Simulation summary

With r2SCAN, we obtain for Cd substituting for Na (7-fold site) in Na2PdS2 (Cmc21) (1 in 12) (remark: doubtful) a lattice constant c of 10.77 Å.